Calculated properties

rhombohedral FeBi2ScO6 (R3, rhombohedral) was studied in WC (remark: doubtful: it includes the strain energy of another functional's geometry), where its formation energy from the elements equals -1.81 eV per atom. rhombohedral Ta3CN2 (R32, rhombohedral) was studied in r²SCAN (remark: doubtful: it includes the strain energy of another functional's geometry), where its formation energy from the elements equals -1.01 eV per atom. Within PBE+D3(BJ), beta-BiI (C2/m, monoclinic) ((001)-plane biaxial strain: +4.5%) is found to have a maximum distance from Bi to its first-shell neighbors of 3.155 Å and a strain along the (001) plane normal of -2.888 %. tetragonal TaTiC2 (P4/mmm, tetragonal) was studied in GGA-PBE, where its near-Fermi-level density of states (DOS, window half-width ≈ 0.2 eV) equals 0.301 states/eV per atom, its average Fermi velocity equals 6.729 10⁵ m/s, its Voigt–Reuss–Hill shear modulus equals 217.3 GPa, its E_Hill equals 521.9 GPa, its single-crystal elastic constant C11 equals 568.2 GPa and its single-crystal elastic constant C12 equals 187.7 GPa. Within GGA-PBE, rhombohedral TiBaO3 ((0001)-plane biaxial strain: +2%) is found to have a static k value of 28.3. Experimentally, unstrained TiBaO3 (trigonal perovskite, R3m) has a static permittivity of 500 (173 to 203 K, approximate, below 100 MHz). monoclinic FeCl2 (C2/m, monoclinic) was studied in HSEsol (remark: not the ground state), where its maximum site-projected spin moment equals 3.634 μB. As measured, FeCl2 (hexagonal, R-3m) has an ordered moment of 4.4 μB (for Fe, neutron diffraction). Within HSEsol, diamond cubic Si (Fd-3m) is found to have a calculated E_gap of 1.10 eV. In the lab, it shows a band gap of 1.12 eV (cubic, 298 K). Within r²SCAN, tetragonal Sn2CaSrO6 (P4/mmm, tetragonal) is found to have a formation energy from the elements of -2.42 eV per atom.